compound & space group & system & theory & remark & result & observed \\
\hline
CaSrSi & F-43m & - & PBEsol & - & C$_{44}$ 14.99 GPa; ν (Hill average) 0.257; polycrystalline longitudinal elastic wave velocity v$_{l}$ 4.832 km/s; aggregate shear-wave velocity V$_{S}$ 2.764 km/s; Θ$_{D}$ (elastic) 285.6 K & - \\
half-Heusler ZrIrAs & F-43m & - & WC & - & E$_{f}$ -0.93 eV per atom & - \\
orthorhombic ordered NaIn$_{0.5}$Ga$_{0.5}$H$_{2}$ & Amm2, no. 38 & - & HSE06 & - & computed band gap 1.47 eV & - \\
pyrite-type silica & - & at 6 gigapascals & r2SCAN & - & frequency of the lowest Γ-point optical mode (negative values denote imaginary frequencies) 349.5 cm^-1; mean clamped-ion dielectric constant 3.703; zero-frequency electronic refractive index (directional average) 1.924; birefringence Δn (n$_{e}$ − n$_{o}$) 0.000 & SiO2 (amorphous) at ambient pressure: refractive index = 1.46 (infrared); SiO2 (quartz, P3121) at ambient pressure: size of the birefringence = 0.009 (approximate value); SiO2 (α-quartz, P3121) at ambient pressure: electronic permittivity = 2.4 \\
rhombohedral ordered Cd$_{0.25}$Hg$_{0.25}$Zn$_{0.5}$S & R3m, no. 160 & -4.5% strain along [11$\bar{2}$0], no Poisson relaxation & MACE-MPA-0 (machine-learned potential) & without LO-TO splitting & highest-frequency Γ mode without LO–TO splitting 327 cm^-1 & - \\
MgCu2SiSe4 & I-42m & - & r2SCAN+SOC & - & computed band gap 1.20 eV & - \\
ReNi5 & Cmmm & - & LDA & - & DOS near E$_{F}$ (about ±0.2 eV) 0.990 states/eV per atom & - \\
tetragonal ordered TiTaSe$_{0.75}$S$_{0.25}$ & I4mm, no. 107 & - & r2SCAN+D3(BJ) & - & computed band gap 0.00 eV & - \\
NaScBi2O6 & R3 & -1.5% biaxial strain in the (0001) plane & MACE-MPA-0 (machine-learned potential) & - & elastic strain energy 4.169 meV per atom; mean in-plane normal stress in the tension-positive convention -3.092 GPa & - \\
monoclinic Ra$_{2}$Rb$_{2}$S$_{3}$ & C2/m, no. 12 & - & HSE06 & - & mean S–neighbor distance (6 nearest neighbors) 3.280 Å & - \\
Na2LiAs & P63/mmc & - & HSE06 & - & cell volume per atom 21.5 Å3/atom & - \\
tetragonal K$_{5}$LiO$_{2}$Po & P4/mmm, no. 123 & - & LMBJ & - & conduction-band effective mass 0.49 m_e & - \\